First-principles data

compound  symmetry  system  method  result  measured
Rb  Im-3m  -  DFT (PBEsol)  D_calc 1.647 g/cm³; average distance from each atom to its closest neighbor 4.819 Å; cell length a 5.565 Å; mean distance between the rubidium site and the 8 closest atoms 4.819 Å  density = 1.53 g/cm³ (bc cubic, 293 K), a = 5.7 Å (bcc, A2, 273 K)
cobalt nickel tin sulfide (Co2NiSn2S2)  C2/m  (001) in-plane biaxial strain of -2.25%, no out-of-plane cell relaxation  DFT (PBE)  density of states within about 0.2 eV of the Fermi energy 0.680 states/eV per atom; electron spin polarization in an energy window around E_F 2.87 %; max. atomic spin moment m_s 0.405 Bohr magnetons; elastic strain energy 11.40 meV per atom; average in-plane stress (tensile positive) -4.988 GPa  -